First-principles data

We ran r2SCAN+U on KCrVO6 (space group P21) and found that its volumetric mass density is 2.18 g/cm3 and its ΔE vs. competing phases is 60 meV per atom.
We ran DFT-PBE on KNbF6 (space group R3m) and found that its volumetric mass density is 1.73 g/cm3 and its crystal binding energy relative to isolated atoms is 5.00 eV atom⁻¹.
When P2S8 (space group P1, no. 1) is calculated with DFT-r2SCAN, the volumetric mass density is 2.01 g/cm3, the ΔE vs. competing phases is 88 meV per atom and the crystal binding energy relative to isolated atoms is 3.11 eV atom⁻¹.
When OsReMo (space group Amm2, no. 38) is calculated with DFT-r2SCAN, the volumetric mass density is 17.66 g/cm3, the crystal binding energy relative to isolated atoms is 7.02 eV atom⁻¹ and the DOS at the Fermi level is 0.78 per eV per atom.
When NiRb2P2 (space group Cmcm, no. 63) is calculated with DFT-r2SCAN, the volumetric mass density is 3.53 g/cm3, the ΔE vs. competing phases is 234 meV per atom, the crystal binding energy relative to isolated atoms is 2.92 eV atom⁻¹ and the DOS at the Fermi level is 0.47 per eV per atom.
We ran DFT-PBE on Ru6SrAs4 (space group P-6m2, no. 187) and found that its volumetric mass density is 9.41 g/cm3, its ΔE vs. competing phases is 97 meV per atom, its crystal binding energy relative to isolated atoms is 5.22 eV atom⁻¹ and its DOS at the Fermi level is 0.52 per eV per atom.
We ran DFT-r2SCAN on CoLuTeO6 (space group P312, no. 149) and found that its volumetric mass density is 7.35 g/cm3, its ΔE vs. competing phases is -40 meV per atom and its crystal binding energy relative to isolated atoms is 5.16 eV atom⁻¹.
We ran DFT-r2SCAN on Zr3Y2Si4 (space group P21/c, no. 14) and found that its volumetric mass density is 5.15 g/cm3, its ΔE vs. competing phases is -27 meV per atom, its crystal binding energy relative to isolated atoms is 5.83 eV atom⁻¹ and its DOS at the Fermi level is 0.61 per eV per atom.
We ran DFT-PBE on LaZnSbO (space group P4/nmm) and found that its volumetric mass density is 6.53 g/cm3, its ΔE vs. competing phases is -53 meV per atom, its crystal binding energy relative to isolated atoms is 4.54 eV atom⁻¹ and its DOS at the Fermi level is 0.024 per eV per atom.
We ran DFT-r2SCAN on Be2BPN4 (space group I-42m) and found that its volumetric mass density is 3.35 g/cm3, its ΔE vs. competing phases is 76 meV per atom and its crystal binding energy relative to isolated atoms is 5.69 eV atom⁻¹.
When BiTlSe2 (space group P63/mmc, no. 194) is calculated with r2SCAN+rVV10, the volumetric mass density is 8.05 g/cm3 and the crystal binding energy relative to isolated atoms is 3.08 eV atom⁻¹.
We ran r2SCAN+D4 on C2H4O3Se (space group P-1, no. 2) and found that its volumetric mass density is 2.40 g/cm3 and its ΔE vs. competing phases is 409 meV per atom.
We ran DFT-r2SCAN on TiCu4Se4 (space group P-42m, no. 111) and found that its volumetric mass density is 5.58 g/cm3, its ΔE vs. competing phases is 13 meV per atom and its crystal binding energy relative to isolated atoms is 3.95 eV atom⁻¹.
When PrKSiS4 (space group P21, no. 4) is calculated with DFT-r2SCAN, the volumetric mass density is 3.07 g/cm3 and the ΔE vs. competing phases is -53 meV per atom. In experiments on PrKSiS4 (monoclinic), the density is 3.161 g/cm³ (single crystal, X-ray density).
We ran r2SCAN+rVV10 on VTi2KO6 (space group Cmcm, no. 63) and found that its volumetric mass density is 3.58 g/cm3, its ΔE vs. competing phases is 15 meV per atom and its crystal binding energy relative to isolated atoms is 6.31 eV atom⁻¹.
When RbClO4 (space group P42/nmc, no. 137) is calculated with DFT-r2SCAN, the volumetric mass density is 2.93 g/cm3, the ΔE vs. competing phases is 49 meV per atom and the crystal binding energy relative to isolated atoms is 2.92 eV atom⁻¹. When RbClO4 (Pnma) is measured, the density is 3.04 g/cm³ (298 K).
When LaNa3O3 (space group P-31m, no. 162) is calculated with DFT-r2SCAN, the volumetric mass density is 3.87 g/cm3 and the crystal binding energy relative to isolated atoms is 4.34 eV atom⁻¹.
When Fe2LiF6 (space group P21, no. 4) is calculated with r2SCAN+U, the volumetric mass density is 3.79 g/cm3 and the ΔE vs. competing phases is 12 meV per atom.
When SnPbSeS (space group Pmn21, no. 31) is calculated with r2SCAN+rVV10, the volumetric mass density is 6.81 g/cm3 and the crystal binding energy relative to isolated atoms is 3.65 eV atom⁻¹.
When Mg3K2SiP4 (space group C222, no. 21) is calculated with LAK, the volumetric mass density is 2.08 g/cm3 and the ΔE vs. competing phases is 35 meV per atom.
When Fe3O4 (space group I41/amd, no. 141) is calculated with r2SCAN+U, the volumetric mass density is 5.02 g/cm3 and the ΔE vs. competing phases is 15 meV per atom. Measurements on Fe3O4 (Fd-3m) find a density of 5.1 g/cm³ (298 K).
When Cs2AgSbCl6 (space group P4/mmm) is calculated with r2SCAN+rVV10, the volumetric mass density is 3.91 g/cm3, the ΔE vs. competing phases is 28 meV per atom and the crystal binding energy relative to isolated atoms is 3.10 eV atom⁻¹.
When MnNiLiO4 (space group Imma, no. 74) is calculated with DFT-r2SCAN, the volumetric mass density is 4.67 g/cm3 and the crystal binding energy relative to isolated atoms is 4.64 eV atom⁻¹.
We ran DFT-PBE on Rh3Ga (space group Pmmn) and found that its volumetric mass density is 11.10 g/cm3, its ΔE vs. competing phases is 50 meV per atom, its crystal binding energy relative to isolated atoms is 5.23 eV atom⁻¹ and its DOS at the Fermi level is 0.92 per eV per atom.
When LiCr2O4 (space group C2/c) is calculated with r2SCAN+U, the volumetric mass density is 4.21 g/cm3.
We ran r2SCAN+rVV10 on CdMg2P2 (space group P3m1, no. 156) and found that its volumetric mass density is 3.74 g/cm3, its ΔE vs. competing phases is 30 meV per atom and its crystal binding energy relative to isolated atoms is 2.96 eV atom⁻¹.
We ran DFT-r2SCAN on InPt4Sc2Lu (space group P4/mmm, no. 123) and found that its volumetric mass density is 13.24 g/cm3, its crystal binding energy relative to isolated atoms is 5.86 eV atom⁻¹ and its DOS at the Fermi level is 0.45 per eV per atom.
When Au4SiO4 (space group P42/nmc, no. 137) is calculated with DFT-r2SCAN, the volumetric mass density is 8.56 g/cm3, the ΔE vs. competing phases is 220 meV per atom and the crystal binding energy relative to isolated atoms is 4.14 eV atom⁻¹.
When ZrOsB (space group Pmma) is calculated with DFT-r2SCAN, the volumetric mass density is 12.08 g/cm3, the ΔE vs. competing phases is 44 meV per atom, the crystal binding energy relative to isolated atoms is 7.37 eV atom⁻¹ and the DOS at the Fermi level is 0.21 per eV per atom.
When AlTh2As (space group Pmmn, no. 59) (treated as non-magnetic) is calculated with DFT-r2SCAN, the volumetric mass density is 8.64 g/cm3, the crystal binding energy relative to isolated atoms is 5.55 eV atom⁻¹ and the DOS at the Fermi level is 0.62 per eV per atom.
We ran r2SCAN+U on NiKP3O9 (space group R3, no. 146) and found that its volumetric mass density is 2.70 g/cm3.
When Mn5LiO6 (space group P-1, no. 2) is calculated with r2SCAN+U, the volumetric mass density is 5.05 g/cm3, the ΔE vs. competing phases is 14 meV per atom and the DOS at the Fermi level is 0.08 per eV per atom.